CO on the dehydroxylated, siloxane-bridged α-quartz SiO2(0001) surface, molecular adsorption, coverage 0.70 nm⁻²
functional: HSE06-D3//r2SCAN+rVV10
remark: not checked against measurements
adsorption energy (negative if bound): -0.16 eV

gaseous V(SiH3)3, name: tris(silyl)vanadium
functional: binary-encounter-Bethe (BEB) theory on Hartree-Fock orbitals with an ωB97M-V threshold
remark: not checked against measurements; Hartree-Fock's electronic state may differ from DFT's
total electron-impact ionization cross section at 50 eV: 17.3 Å²
total electron-impact ionization cross section at 70 eV: 17.4 Å²
total electron-impact ionization cross section at 100 eV: 16.3 Å²
total electron-impact ionization cross section at 200 eV: 12.3 Å²
total electron-impact ionization cross section at 500 eV: 6.99 Å²
total electron-impact ionization cross section at 1000 eV: 4.18 Å²

polar orthorhombic (Pca21) HfO2 with Sn on 6.25% of the cation sites, (111) film at 0% biaxial strain, one quasi-random Hf30Sn2O64 cell
functional: r2SCAN+rVV10
volume per cation site: 33.10 Å³
mean polar displacement of the anions from their fluorite sites: 0.281 Å
mean in-plane stress (positive if tensile): -0.2 GPa

Ruddlesden-Popper-type Ca3Sn2O7, zero-stress Cmc2_1 structure, axes as in the ideal tetragonal RP cell, a ≤ b
functional: GGA-PBEsol
lattice constant a: 3.989 Å
lattice constant b: 3.989 Å
lattice constant c: 19.569 Å
volume per formula unit: 155.62 Å³

interstitial H in amorphous In-Ga-Zn oxide (In:Ga:Zn = 1:2:1), 171-atom sample no. 2
functional: r2SCAN meta-GGA
remark: a learned potential made the glass; the activation energy is too high, to judge by measurements
long-range migration barrier from the deepest site (charge +1): 1.34 eV

cubic magnesium monoxide [Fm-3m, No. 225], Li replacing Mg
functional: r2SCAN meta-GGA
distance from the Li atom to its nearest neighbour, O (charge 0): 1.95 Å
displacement of the Li atom from the lattice site (charge 0): 0.20 Å

amorphous InGaZnO4 (cooled at 3 K/ps), O atom (bonded to 1 In and 2 Ga; 3.57 Å from the defect) at an O vacancy holding one H (charge +1; as H on metal; the missing O was bonded to 1 In and 2 Ga; nearest metals Ga at 1.5 Å, Ga at 2.0 Å, In at 2.5 Å, In at 3.2 Å and Ga at 3.6 Å)
functional: LAK on r2SCAN geometries
remark: such values missed their lab check; a learned potential made the glass; includes a lasting rearrangement of the glass
quadrupole coupling C_Q of ¹⁷O: 4.41 MHz

hexagonal dipalladium silicide [P-62m, No. 189], neutral vacant Si site, energetically preferred site on the Si sublattice, atom removed to a reservoir of elemental silicon
functional: PBEsol on rescaled r2SCAN geometries
remark: not checked against measurements
formation energy: 2.95 eV

e + TaH → Ta+ + H- + e (ion-pair production, gas phase)
functional: r2SCAN-D4//ωB97X-D3(BJ)
remark: not checked against measurements; includes a large, rough spin-orbit shift; a ground state's spin is unsure; an atom's spin-orbit lowering may be too small
thermochemical threshold energy at 0 K: 9.19 eV

CF4 adsorbed on chlorinated rutile TiO2(110), with 2.6 terminal Cl and 2.6 bridging Cl per nm², coverage 0.87 per nm², intact
functional: r2SCAN+rVV10
deformation energy of the surface: 0.02 eV
deformation energy of the adsorbate: 0.02 eV
interaction energy of the deformed adsorbate and surface: -0.53 eV
nonlocal dispersion term of the adsorption energy: -0.29 eV
zero-point energy change on adsorption: 0.02 eV
highest harmonic wavenumber of the adsorbate: 1288 cm-1

substitutional N on the O site in amorphous In-Ga-O (In:Ga = 3:1), mean of 6 sites, coordination of the replaced O: 3 In + 1 Ga
functional: HSE06 hybrid DFT
remark: a learned potential made the glass; not checked against measurements, and a related check on crystals missed; the RPA puts such levels lower in energy
transition level below conduction band (+1/-1): 0.57 eV

bare a-Al2O3 slab, reaction Al* + 3 HCl(g) + 2 CO(g) → Al vacancy holding 3 H + AlCl3(CO)2(g) at a top Al atom (originally bonded to 3 O), lateral cell area of 1.11 nm²
functional: HSE06-D3(BJ)//r2SCAN+rVV10
remark: not checked against measurements; one patch of a glass that a learned potential made
overall reaction energy per atom removed: -2.92 eV